First-principles data

1. NH2 adsorbed on the clean MgO(100) surface, undissociated, 0.71 molecules/nm²: r²SCAN+rVV10 shortest bond from adsorbate N to surface Mg 2.16 Å, largest change in N-H bond length on adsorption -0.005 Å
2. product complex of the gas-phase reaction HfCpCl3 + SiH(OSiH3)3 → HfHCl3 + Si(OSiH3)3(cyclo[CHCHCHCHCH]), singlet; second reactant: a molecular model of a hydride; surface modeled: silica: ωB97M-V//ωB97X-D3(BJ) (remark: not checked against measurements) enthalpy at 298 K relative to the separated reactants 97.2 kJ/mol
3. silicon carbodiimide nitride (Si2CN4) [Aea2, #41], interstitial B: DD-RSH-CAM (remark: a lower state may be missing; this method missed its lab check on levels) zero phonon line (hole capture at charge 0) 3.88 eV, relaxation energy (hole capture at charge 0) 2.16 eV, mean phonon energy (hole capture at charge 0) 111 meV, lower bound on the Huang Rhys factor (hole capture at charge 0) 19.4, classical barrier to nonradiative capture (hole capture at charge 0) 0.34 eV, emission peak if radiative (hole capture at charge 0) 1.72 eV
4. low-cristobalite SiO2 (101) facet terminated by single silanols at 4.9/nm², Mo atom (in Cl2H2MoO2; bonded to 2 O and 2 Cl, and to O of the surface) of the adsorbed product of the step O-MoCl3(OH)* + H2O → O-MoCl2(OH)2* + HCl (earlier: MoCl5 binds at O-H and loses Cl as HCl, then H2O replaces the grafted group's Cl with OH, releasing HCl), adsorbed at a surface density of 0.61 × 10¹⁴ per cm²: r²SCAN ΔSCF on r²SCAN+rVV10 geometries (remark: not checked against measurements; the product may have lower forms; about the mean of a spin-split line; functionals disagree widely; less sure for a transition metal in a compound) core-level Mo 3d5/2 binding-energy shift (relative to Mo bonded to 6 C in gaseous hexacarbonylmolybdenum) 3.63 eV, initial-state part of the Mo 3d5/2 shift (relative to Mo bonded to 6 C in gaseous hexacarbonylmolybdenum) 3.88 eV, final-state (screening) part of the Mo 3d5/2 shift (relative to Mo bonded to 6 C in gaseous hexacarbonylmolybdenum) -0.25 eV
5. W on Ti's site in amorphous Ti35Al15N50, mean over sites: RPBE on r²SCAN geometries (remark: not checked against measurements; a learned potential made the glass) substitution energy (against bulk W and bulk Ti) 2.65 eV
6. Mn5 cluster adsorbed on monolayer WS2, most stable configuration found, no reaction with the surface: rev-vdW-DF2 (remark: the same calculation in r2SCAN+rVV10 missed its lab check; rests on an intact structure that is metastable against reacting with the surface) energy to split into adsorbed clusters of 3 and 2 atoms 2.34 eV
7. the gas-phase reaction TaHBr4 → TaBr3 + HBr: PBE0-D3(BJ) (remark: not checked against measurements; a ground state's spin is unsure) reaction enthalpy at 298 K 245.6 kJ/mol, reaction entropy at 298 K and 1 bar 171 J/(mol K)
8. aqueous reaction of water with the SiO2 model cluster Si(OH)3-OSiH3 that breaks the Si–O bond, neat H₂O, associative path, 2 added explicit H₂O: ωB97M-V/SMD//B3LYP-D4 (remark: this method missed its lab check) Gibbs energy of the reactant complex relative to the separated reactants (25 °C) 12.8 kJ/mol, Gibbs energy of the first transition state relative to the separated reactants (Si-O forms, 25 °C) 54.6 kJ/mol, Gibbs energy of the intermediate relative to the separated reactants (adduct, 25 °C) 53.6 kJ/mol, Gibbs energy of the second transition state relative to the separated reactants (Si-O breaks and 3 H transfers, 25 °C) 95.1 kJ/mol, Gibbs energy of the product complex relative to the separated reactants (25 °C) 29.3 kJ/mol
9. lone gold adatom on suspended monolayer 1H-TaS2 with a tantalum monovacancy, in its most strongly bound position: rev-vdW-DF2 distance from the sheet's mid-plane 0.23 Å, Bader charge of Au 0.17 e, Hirshfeld moment of Au 0.00 μB, net spin moment 0 μB, shortest Au-S distance 2.41 Å, shortest Au-Ta distance 3.00 Å
10. amorphous mixed oxide of indium, gallium and zinc in the atomic proportions 4:1:1, O atom (bonded to 2 In and 2 Ga at 1.90 to 2.51 Å), quenched sample no. 3, free of defects: HSE06 on r²SCAN geometries (remark: such values missed their lab check; a learned potential made the glass) quadrupole coupling C_Q of ¹⁷O 3.86 MHz
11. bare TiN(100) versus amorphous SiO2 with 4.1 OH per nm², initial uptake of HfCl4 with no inhibitor, precursor at 10 Pa: transition-state theory on r²SCAN+rVV10 (no better than guessing on published processes) (remark: this method missed its lab check on sticking probabilities; first steps on ideal surfaces, not a film's selectivity; one patch of a glass that a learned potential made; the slab has a lower form; this approach missed its lab check on selectivity; uptake on TiN(100) may be too high) log10 of the uptake rate on TiN(100) over that on SiO2 (150 °C) 0.0, log10 of the uptake rate on TiN(100) over that on SiO2 (250 °C) 0.0, log10 of the uptake rate on TiN(100) over that on SiO2 (350 °C) 0.0
12. bare Ge(100), with buckled dimers (p(2×2)), reaction Hf(NMe2)3* → Hf(NMe2)2* + NMe2* (further dissociation; following Hf(NMe2)4 → Hf(NMe2)3* + NMe2*; the grafted Hf is bonded to three Ge of the surface), 1.28 nm² cell: rev-vdW-DF2//r²SCAN+rVV10 (remark: not checked against measurements) activation barrier (from an intermediate) 2.20 eV, reverse barrier 0.07 eV
13. [TiO(H2O)5]²⁺(aq), singlet state, octahedral geometry: B3LYP-D4/C-PCM with no outer waters bond length from Ti to oxo 1.616 Å, shortest bond length from Ti to water 2.069 Å, longest bond length from Ti to water 2.309 Å
14. InGaZnO4 in the amorphous phase, In atom (bonded to 5 O; to 6 O without the defect; 2.37 Å from the defect) at an O vacancy (charge 0; the missing O was bonded to 1 In, 2 Ga and 1 Zn; nearest metals Ga at 1.5 Å, Ga at 1.7 Å, Zn at 2.2 Å, In at 2.4 Å and Ga at 3.5 Å): LAK on r²SCAN geometries (remark: such values missed their lab check, which had only other elements; a learned potential made the glass; the sign means little, as η is near 1) quadrupole coupling C_Q of ¹¹⁵In -250 MHz
15. gaseous TaF4(OiPr)⁺, doublet, cation of: tetrafluoro(isopropoxo)tantalum: ωB97X-D3(BJ) zero-point energy 2.863 eV
16. isolated neutral K–Ga diatomic system, lowest-lying state found, unrestricted orbitals: scalar-relativistic r²SCAN expectation value of S² (0.2 Å apart) 6.01, expectation value of S² (0.25 Å apart) 2.00, expectation value of S² (0.3 Å apart) 2.00, expectation value of S² (0.35 Å apart) 0.00, expectation value of S² (0.4 Å apart) 0.00, expectation value of S² (0.45 Å apart) 0.00